Computed values

1. K2Hg3Te2 (C2/m): r2SCAN+rVV10 dNN(Hg–Hg) 2.73 Å, dNN(Hg–Te) 3.02 Å, dNN(K–Hg) 3.46 Å
2. ScGeMoO6 (P42nm): r2SCAN+U shifted to the HSE06 gap computed excess of the optical onset over the energy gap 0.09 eV, direct-transition absorption onset at α = 10 × 10⁴ cm⁻¹ 3.43 eV, α_dir(589 nm) 0.00 per μm, theoretical maximum power conversion efficiency of a 0.5 μm thick solar cell from direct absorption 11.0 %